First-principles data

Ga4AlSb5 (I-4) | PBEsol (remark: without LO-TO splitting) | highest zone-center phonon 301 cm-1
Ta2Nb3C2N3 (P3m1, #156), neutral carbon interstitial, 40-atom supercell, elemental reference states | r²SCAN (remark: doubtful) | formation energy 0.82 eV